Simulation summary

formula  space group  case  functional  remark  workfunction [eV]
VMo6  R-3m, #166  (0001) slab, 6.3 Å film  DFT-PBEsol  -  4.00
Y3PdAl3Si2  -  (10-10) film, about 12 Å thick (on the ordered crystal's own axes)  HISS  -  2.91
AgCu2  -  (11-20) film, about 8 Å thick ({211} on the underlying cubic axes)  DFT-r2SCAN  -  4.38
FeCo2Ni2  I4mm, #107  (110) slab, 5.2 Å film  DFT-r2SCAN  -  4.57
BaLaAl2Ge2  P-3m1  (11-20) surface, 8.6 Å film  DFT-HSE06  -  3.61
LaV6Sn6  P6/mmm, #191  (10-11) slab, 8.4 Å film  DFT-PBEsol  -  4.48
HfCoSi  I4/mmm  (100) surface, 9.2 Å film  DFT (LDA)  -  4.39
NbMo2Se4Te2  -  neutral antisite tellurium on the selenium sublattice (TeSe) (next to 2 Mo and 1 Nb) in a sheet, 27-atom cell  OFR2  doubtful  5.11
CN  Pnnm, #58  (010) slab, 15.8 Å film  DFT-HSE06  doubtful  4.25
Sc2NiIn2Sn4  Cmmm, #65  (100) slab, 8.5 Å film  DFT (LDA)  -  4.41
CoNiB  Fdd2, #43  (010) slab, 9.2 Å film  DFT-r2SCAN  -  5.30
SrInN  -  (100) film, about 10 Å thick (on the ordered crystal's own axes), with Li for the outermost In  DFT-HSE06  doubtful: the run may have ended in a false, metastable or unconverged electronic or spin state  2.47
V2TiMoO8  Immm, #71  (010) slab, 9.8 Å film  DFT (LDA)  doubtful  5.13
Zr2PdNi2  -  (100) film, about 10 Å thick (on the ordered crystal's own axes)  BEEF-vdW  -  3.91
Nb2WMo4  Fmm2, #42  (100) slab, 6.3 Å film  DFT-PBEsol  -  3.96
Mg2Ag3In  P-3m1  (10-10) surface, 8.1 Å film  DFT-PBEsol  doubtful  3.81
TiNbMo2N4  P-6m2, #187  (11-20) slab, 4.3 Å film  HISS  -  3.81
Mg2AuSn  P4/mmm, #123  (110) slab, 13.8 Å film  HSE03+SOC  -  3.92
HfZr2NbN4  R-3m, #166  (11-20) slab, 4.8 Å film  r2SCAN+SOC  -  3.34
Be2Re  -  (10-10) film, about 11 Å thick, with Hf for the outermost Be  DFT (LDA)  -  4.02
NbMoS4  Pmmn  sheet, 2 layers  rev-vdW-DF2  -  6.28
Ta3Au2  I4/mmm  (001) surface, 22.8 Å film  DFT-HSE06  -  4.94
Lu2Au2In  P4/mbm  (100) surface, 11.6 Å film  DFT-r2SCAN  -  3.67
TiVZn4  P4/mmm, #123  (110) slab, 3.8 Å film  DFT-PBEsol  -  4.26
NbNi2Sn  -  (110) film, about 11 Å thick, with Al for the outermost Sn  BEEF-vdW  -  4.60
MgY4In3  I4/mmm, #139  (100) slab, 10.5 Å film  DFT-PBEsol  -  3.69
Nb4AlGeC2  P-6m2, #187  (11-20) slab, 6.3 Å film  r2SCAN+D3(BJ)-ATM  -  3.76
AgCu  P21/m  (001) surface, 12.0 Å film  GAM  -  4.13
Y2Pt2Bi  P4/mbm, #127  (100) slab, 11.8 Å film  HSE03+SOC  -  3.34
Cu6Zn  R-3, #148  (10-11) slab, 8.5 Å film  DFT (LDA)  -  4.65
ZrTiSnS6  -  bromine substituting for sulfur (BrS) (site 1 of 2) in a sheet, 1 in 24  DFT-r2SCAN  -  5.83
Fe2Pt2Ni5  -  (100) film, about 12 Å thick (on the ordered crystal's own axes), with Pd for the outermost Ni  DFT-HSE06  -  4.83